First-principles data

At the GGA-PBEsol level, the band of the bend of OH bonded to Mg and Si (mixed with the motion of the slab's own bonds; one mode per cell) at the reacting site after the step Mg-O-H* + Hf(NMe2)4 → Mg-O-Hf(NMe2)3* + HNMe2 (earlier: MgCp2 binds at O-H and loses Cp as CpH, then H2O replaces the grafted group's Cp with OH, releasing CpH) on α-cristobalite SiO2(101) slab bearing 4.9 single silanols (≡Si-OH) per square nanometer of surface (A_cell = 1.6 nm²) (remark: not checked against measurements; the product may have lower forms; rough, from few k-points) shows an in-plane IR intensity per cell (x + y) of 34 km/mol.